DFT results

In3Ga3As5Sb (Cm) (+1.5% uniaxial strain along [010]) was studied in GGA-PBE, where its computed band gap Eg equals 0.00 eV.